Computed values

DFT-r2SCAN predicts that Ca3Ga2Ge4O14 (C2) has a κ_L along a at 300 K (BTE, r2SCAN) of 1.32 W/(m K), a lattice thermal cond. κ_latt ∥ b (T = 300 K, r2SCAN, Boltzmann eq.) of 1.23 W/(m K), a phonon thermal conductivity along the c axis at 300 K from r2SCAN Boltzmann transport calculations of 1.58 W/(m K), a MFP below which phonons contribute 50% of κ_lat at 300 K (r²SCAN, BTE) of 1.8 nm, a mean κ_lat at 300 K with no phonon–isotope scattering (r2SCAN phonon BTE) of 1.38 W/(m K) and a τ_4ph⁻¹/τ_tot⁻¹ for heat-carrying modes (r2SCAN-BTE, T = 300 K) of 29.6 %. DFT-r2SCAN predicts that Sr5P8 (C2/m) has a κ_L along a at 300 K (BTE, r2SCAN) of 2.42 W/(m K), a lattice thermal cond. κ_latt ∥ b (T = 300 K, r2SCAN, Boltzmann eq.) of 2.54 W/(m K), a phonon thermal conductivity along the c axis at 300 K from r2SCAN Boltzmann transport calculations of 2.82 W/(m K), a MFP below which phonons contribute 50% of κ_lat at 300 K (r²SCAN, BTE) of 28.1 nm, a mean κ_lat at 300 K with no phonon–isotope scattering (r2SCAN phonon BTE) of 2.61 W/(m K) and a τ_4ph⁻¹/τ_tot⁻¹ for heat-carrying modes (r2SCAN-BTE, T = 300 K) of 9.6 %. DFT-r2SCAN predicts that SnOs (P213) has a κ_L along a at 300 K (BTE, r2SCAN) of 3.41 W/(m K), a lattice thermal cond. κ_latt ∥ b (T = 300 K, r2SCAN, Boltzmann eq.) of 3.41 W/(m K), a phonon thermal conductivity along the c axis at 300 K from r2SCAN Boltzmann transport calculations of 3.41 W/(m K), a MFP below which phonons contribute 50% of κ_lat at 300 K (r²SCAN, BTE) of 21.8 nm, a mean κ_lat at 300 K with no phonon–isotope scattering (r2SCAN phonon BTE) of 3.43 W/(m K) and a τ_4ph⁻¹/τ_tot⁻¹ for heat-carrying modes (r2SCAN-BTE, T = 300 K) of 5.0 %. DFT-r2SCAN predicts that ZnBaOTe (P63mc) has a κ_L along a at 300 K (BTE, r2SCAN) of 5.35 W/(m K), a lattice thermal cond. κ_latt ∥ b (T = 300 K, r2SCAN, Boltzmann eq.) of 5.35 W/(m K), a phonon thermal conductivity along the c axis at 300 K from r2SCAN Boltzmann transport calculations of 2.25 W/(m K), a MFP below which phonons contribute 50% of κ_lat at 300 K (r²SCAN, BTE) of 27.6 nm, a mean κ_lat at 300 K with no phonon–isotope scattering (r2SCAN phonon BTE) of 4.37 W/(m K) and a τ_4ph⁻¹/τ_tot⁻¹ for heat-carrying modes (r2SCAN-BTE, T = 300 K) of 9.1 %. r2SCAN+D4 predicts that beta-V2O5 (P21/m) has a κ_L along a at 300 K (BTE, r2SCAN) of 6.40 W/(m K), a lattice thermal cond. κ_latt ∥ b (T = 300 K, r2SCAN, Boltzmann eq.) of 11.06 W/(m K), a phonon thermal conductivity along the c axis at 300 K from r2SCAN Boltzmann transport calculations of 1.86 W/(m K), a τ_4ph⁻¹/τ_tot⁻¹ for heat-carrying modes (r2SCAN-BTE, T = 300 K) of 8.0 %, a MFP below which phonons contribute 50% of κ_lat at 300 K (r²SCAN, BTE) of 17.9 nm and a mean κ_lat at 300 K with no phonon–isotope scattering (r2SCAN phonon BTE) of 6.44 W/(m K). Experimentally, V2O5 (Pmmn) has a thermal conductivity of 4.4 W/(m K) (298 K). r2SCAN+rVV10 predicts that K2GeSe3 (P-1) has a κ_L along a at 300 K (BTE, r2SCAN) of 0.65 W/(m K), a lattice thermal cond. κ_latt ∥ b (T = 300 K, r2SCAN, Boltzmann eq.) of 0.64 W/(m K), a phonon thermal conductivity along the c axis at 300 K from r2SCAN Boltzmann transport calculations of 0.68 W/(m K), a MFP below which phonons contribute 50% of κ_lat at 300 K (r²SCAN, BTE) of 9.3 nm, a mean κ_lat at 300 K with no phonon–isotope scattering (r2SCAN phonon BTE) of 0.67 W/(m K) and a τ_4ph⁻¹/τ_tot⁻¹ for heat-carrying modes (r2SCAN-BTE, T = 300 K) of 14.5 %. DFT-r2SCAN gives BeCdSe2 (I-42d) a κ_L along a at 300 K (BTE, r2SCAN) of 7.62 W/(m K), a lattice thermal cond. κ_latt ∥ b (T = 300 K, r2SCAN, Boltzmann eq.) of 7.62 W/(m K), a phonon thermal conductivity along the c axis at 300 K from r2SCAN Boltzmann transport calculations of 6.29 W/(m K), a MFP below which phonons contribute 50% of κ_lat at 300 K (r²SCAN, BTE) of 162.1 nm, a mean κ_lat at 300 K with no phonon–isotope scattering (r2SCAN phonon BTE) of 7.38 W/(m K) and a τ_4ph⁻¹/τ_tot⁻¹ for heat-carrying modes (r2SCAN-BTE, T = 300 K) of 10.8 %. DFT-r2SCAN predicts that Al2GaN3 (Cm) has a κ_L along a at 300 K (BTE, r2SCAN) of 110.27 W/(m K), a lattice thermal cond. κ_latt ∥ b (T = 300 K, r2SCAN, Boltzmann eq.) of 156.20 W/(m K), a phonon thermal conductivity along the c axis at 300 K from r2SCAN Boltzmann transport calculations of 116.45 W/(m K), a MFP below which phonons contribute 50% of κ_lat at 300 K (r²SCAN, BTE) of 622.1 nm, a mean κ_lat at 300 K with no phonon–isotope scattering (r2SCAN phonon BTE) of 134.66 W/(m K) and a τ_4ph⁻¹/τ_tot⁻¹ for heat-carrying modes (r2SCAN-BTE, T = 300 K) of 2.0 %. DFT-r2SCAN gives Nb3InO9 (P21) a κ_L along a at 300 K (BTE, r2SCAN) of 1.69 W/(m K), a lattice thermal cond. κ_latt ∥ b (T = 300 K, r2SCAN, Boltzmann eq.) of 2.10 W/(m K), a phonon thermal conductivity along the c axis at 300 K from r2SCAN Boltzmann transport calculations of 1.92 W/(m K), a MFP below which phonons contribute 50% of κ_lat at 300 K (r²SCAN, BTE) of 2.7 nm, a mean κ_lat at 300 K with no phonon–isotope scattering (r2SCAN phonon BTE) of 1.90 W/(m K) and a τ_4ph⁻¹/τ_tot⁻¹ for heat-carrying modes (r2SCAN-BTE, T = 300 K) of 13.8 %. DFT-r2SCAN predicts that Sr4RuO6 (R-3c) (remark: without scattering by spins) has a κ_L along a at 300 K (BTE, r2SCAN) of 3.88 W/(m K), a lattice thermal cond. κ_latt ∥ b (T = 300 K, r2SCAN, Boltzmann eq.) of 3.88 W/(m K), a phonon thermal conductivity along the c axis at 300 K from r2SCAN Boltzmann transport calculations of 5.02 W/(m K), a mean κ_lat at 300 K with no phonon–isotope scattering (r2SCAN phonon BTE) of 4.27 W/(m K) and a lattice contribution to the thermal conductivity at 300 K, maximized over direction (Boltzmann equation, r2SCAN functional) of 5.02 W/(m K). r2SCAN+rVV10 gives BiAl2As (I-42d) a κ_L along a at 300 K (BTE, r2SCAN) of 20.43 W/(m K), a lattice thermal cond. κ_latt ∥ b (T = 300 K, r2SCAN, Boltzmann eq.) of 20.43 W/(m K), a phonon thermal conductivity along the c axis at 300 K from r2SCAN Boltzmann transport calculations of 17.21 W/(m K), a MFP below which phonons contribute 50% of κ_lat at 300 K (r²SCAN, BTE) of 354.4 nm, a mean κ_lat at 300 K with no phonon–isotope scattering (r2SCAN phonon BTE) of 19.36 W/(m K) and a τ_4ph⁻¹/τ_tot⁻¹ for heat-carrying modes (r2SCAN-BTE, T = 300 K) of 10.4 %. DFT-r2SCAN predicts that ZrY2O5 (Pnma) has a κ_L along a at 300 K (BTE, r2SCAN) of 5.85 W/(m K), a lattice thermal cond. κ_latt ∥ b (T = 300 K, r2SCAN, Boltzmann eq.) of 7.64 W/(m K), a phonon thermal conductivity along the c axis at 300 K from r2SCAN Boltzmann transport calculations of 6.79 W/(m K), a MFP below which phonons contribute 50% of κ_lat at 300 K (r²SCAN, BTE) of 37.0 nm, a mean κ_lat at 300 K with no phonon–isotope scattering (r2SCAN phonon BTE) of 6.79 W/(m K) and a τ_4ph⁻¹/τ_tot⁻¹ for heat-carrying modes (r2SCAN-BTE, T = 300 K) of 4.0 %. DFT-r2SCAN predicts that Ca2Sr2As2O (I4/mmm) has a κ_L along a at 300 K (BTE, r2SCAN) of 4.29 W/(m K), a lattice thermal cond. κ_latt ∥ b (T = 300 K, r2SCAN, Boltzmann eq.) of 4.29 W/(m K), a phonon thermal conductivity along the c axis at 300 K from r2SCAN Boltzmann transport calculations of 3.04 W/(m K), a MFP below which phonons contribute 50% of κ_lat at 300 K (r²SCAN, BTE) of 23.3 nm, a mean κ_lat at 300 K with no phonon–isotope scattering (r2SCAN phonon BTE) of 3.90 W/(m K) and a τ_4ph⁻¹/τ_tot⁻¹ for heat-carrying modes (r2SCAN-BTE, T = 300 K) of 13.0 %. r2SCAN+rVV10 gives W2Zn2Li2O9 (P-3c1) a κ_L along a at 300 K (BTE, r2SCAN) of 2.01 W/(m K), a lattice thermal cond. κ_latt ∥ b (T = 300 K, r2SCAN, Boltzmann eq.) of 2.01 W/(m K), a phonon thermal conductivity along the c axis at 300 K from r2SCAN Boltzmann transport calculations of 1.84 W/(m K), a MFP below which phonons contribute 50% of κ_lat at 300 K (r²SCAN, BTE) of 13.3 nm, a mean κ_lat at 300 K with no phonon–isotope scattering (r2SCAN phonon BTE) of 1.98 W/(m K) and a τ_4ph⁻¹/τ_tot⁻¹ for heat-carrying modes (r2SCAN-BTE, T = 300 K) of 13.8 %. r2SCAN+rVV10 predicts that chalcopyrite AlAgTe2 has a κ_L along a at 300 K (BTE, r2SCAN) of 1.58 W/(m K), a lattice thermal cond. κ_latt ∥ b (T = 300 K, r2SCAN, Boltzmann eq.) of 1.58 W/(m K), a phonon thermal conductivity along the c axis at 300 K from r2SCAN Boltzmann transport calculations of 1.43 W/(m K), a MFP below which phonons contribute 50% of κ_lat at 300 K (r²SCAN, BTE) of 48.0 nm, a mean κ_lat at 300 K with no phonon–isotope scattering (r2SCAN phonon BTE) of 1.53 W/(m K) and a τ_4ph⁻¹/τ_tot⁻¹ for heat-carrying modes (r2SCAN-BTE, T = 300 K) of 26.0 %. r2SCAN+rVV10 predicts that AlS (P63/mmc) has a κ_L along a at 300 K (BTE, r2SCAN) of 57.80 W/(m K), a lattice thermal cond. κ_latt ∥ b (T = 300 K, r2SCAN, Boltzmann eq.) of 57.80 W/(m K), a MFP below which phonons contribute 50% of κ_lat at 300 K (r²SCAN, BTE) of 114.1 nm, a mean κ_lat at 300 K with no phonon–isotope scattering (r2SCAN phonon BTE) of 40.38 W/(m K), a τ_4ph⁻¹/τ_tot⁻¹ for heat-carrying modes (r2SCAN-BTE, T = 300 K) of 10.0 % and a lattice contribution to the thermal conductivity at 300 K, maximized over direction (Boltzmann equation, r2SCAN functional) of 57.80 W/(m K). DFT-r2SCAN predicts that Ac2S3 (R-3c) has a κ_L along a at 300 K (BTE, r2SCAN) of 3.56 W/(m K), a lattice thermal cond. κ_latt ∥ b (T = 300 K, r2SCAN, Boltzmann eq.) of 3.56 W/(m K), a phonon thermal conductivity along the c axis at 300 K from r2SCAN Boltzmann transport calculations of 3.12 W/(m K), a MFP below which phonons contribute 50% of κ_lat at 300 K (r²SCAN, BTE) of 83.7 nm, a mean κ_lat at 300 K with no phonon–isotope scattering (r2SCAN phonon BTE) of 3.42 W/(m K) and a τ_4ph⁻¹/τ_tot⁻¹ for heat-carrying modes (r2SCAN-BTE, T = 300 K) of 6.3 %. DFT-r2SCAN gives In2Ag2GeS6 (Cc) a κ_L along a at 300 K (BTE, r2SCAN) of 0.69 W/(m K), a lattice thermal cond. κ_latt ∥ b (T = 300 K, r2SCAN, Boltzmann eq.) of 0.53 W/(m K), a phonon thermal conductivity along the c axis at 300 K from r2SCAN Boltzmann transport calculations of 0.78 W/(m K), a MFP below which phonons contribute 50% of κ_lat at 300 K (r²SCAN, BTE) of 49.4 nm, a mean κ_lat at 300 K with no phonon–isotope scattering (r2SCAN phonon BTE) of 0.65 W/(m K) and a τ_4ph⁻¹/τ_tot⁻¹ for heat-carrying modes (r2SCAN-BTE, T = 300 K) of 18.6 %. DFT-r2SCAN predicts that Ga2BaB2O7 (Cmcm) has a κ_L along a at 300 K (BTE, r2SCAN) of 3.32 W/(m K), a lattice thermal cond. κ_latt ∥ b (T = 300 K, r2SCAN, Boltzmann eq.) of 4.23 W/(m K), a phonon thermal conductivity along the c axis at 300 K from r2SCAN Boltzmann transport calculations of 4.77 W/(m K), a MFP below which phonons contribute 50% of κ_lat at 300 K (r²SCAN, BTE) of 37.1 nm, a mean κ_lat at 300 K with no phonon–isotope scattering (r2SCAN phonon BTE) of 4.15 W/(m K) and a τ_4ph⁻¹/τ_tot⁻¹ for heat-carrying modes (r2SCAN-BTE, T = 300 K) of 14.7 %. r2SCAN+rVV10 predicts that BeSiSb2 (I-42d) has a κ_L along a at 300 K (BTE, r2SCAN) of 82.12 W/(m K), a lattice thermal cond. κ_latt ∥ b (T = 300 K, r2SCAN, Boltzmann eq.) of 82.12 W/(m K), a phonon thermal conductivity along the c axis at 300 K from r2SCAN Boltzmann transport calculations of 76.96 W/(m K), a MFP below which phonons contribute 50% of κ_lat at 300 K (r²SCAN, BTE) of 310.9 nm, a mean κ_lat at 300 K with no phonon–isotope scattering (r2SCAN phonon BTE) of 89.71 W/(m K) and a τ_4ph⁻¹/τ_tot⁻¹ for heat-carrying modes (r2SCAN-BTE, T = 300 K) of 18.4 %. DFT-r2SCAN predicts that AuKSe2 (P4/mbm) has a κ_L along a at 300 K (BTE, r2SCAN) of 0.63 W/(m K), a lattice thermal cond. κ_latt ∥ b (T = 300 K, r2SCAN, Boltzmann eq.) of 0.63 W/(m K), a phonon thermal conductivity along the c axis at 300 K from r2SCAN Boltzmann transport calculations of 6.92 W/(m K), a MFP below which phonons contribute 50% of κ_lat at 300 K (r²SCAN, BTE) of 18.4 nm, a mean κ_lat at 300 K with no phonon–isotope scattering (r2SCAN phonon BTE) of 2.75 W/(m K) and a τ_4ph⁻¹/τ_tot⁻¹ for heat-carrying modes (r2SCAN-BTE, T = 300 K) of 15.2 %. r2SCAN+rVV10 gives BiLaSr2O6 (P21/c) a κ_L along a at 300 K (BTE, r2SCAN) of 2.06 W/(m K), a lattice thermal cond. κ_latt ∥ b (T = 300 K, r2SCAN, Boltzmann eq.) of 2.06 W/(m K), a phonon thermal conductivity along the c axis at 300 K from r2SCAN Boltzmann transport calculations of 2.04 W/(m K), a MFP below which phonons contribute 50% of κ_lat at 300 K (r²SCAN, BTE) of 24.2 nm, a mean κ_lat at 300 K with no phonon–isotope scattering (r2SCAN phonon BTE) of 2.10 W/(m K) and a τ_4ph⁻¹/τ_tot⁻¹ for heat-carrying modes (r2SCAN-BTE, T = 300 K) of 15.3 %. r2SCAN+rVV10 gives ZnLiNaS2 (P3m1) a κ_L along a at 300 K (BTE, r2SCAN) of 4.46 W/(m K), a lattice thermal cond. κ_latt ∥ b (T = 300 K, r2SCAN, Boltzmann eq.) of 4.46 W/(m K), a phonon thermal conductivity along the c axis at 300 K from r2SCAN Boltzmann transport calculations of 2.13 W/(m K), a MFP below which phonons contribute 50% of κ_lat at 300 K (r²SCAN, BTE) of 24.2 nm, a mean κ_lat at 300 K with no phonon–isotope scattering (r2SCAN phonon BTE) of 3.75 W/(m K) and a τ_4ph⁻¹/τ_tot⁻¹ for heat-carrying modes (r2SCAN-BTE, T = 300 K) of 8.5 %. DFT-r2SCAN predicts that Ru2Ge3 (Pbcn) has a κ_L along a at 300 K (BTE, r2SCAN) of 2.37 W/(m K), a lattice thermal cond. κ_latt ∥ b (T = 300 K, r2SCAN, Boltzmann eq.) of 2.59 W/(m K), a phonon thermal conductivity along the c axis at 300 K from r2SCAN Boltzmann transport calculations of 3.18 W/(m K), a MFP below which phonons contribute 50% of κ_lat at 300 K (r²SCAN, BTE) of 31.1 nm, a mean κ_lat at 300 K with no phonon–isotope scattering (r2SCAN phonon BTE) of 2.79 W/(m K) and a τ_4ph⁻¹/τ_tot⁻¹ for heat-carrying modes (r2SCAN-BTE, T = 300 K) of 7.4 %.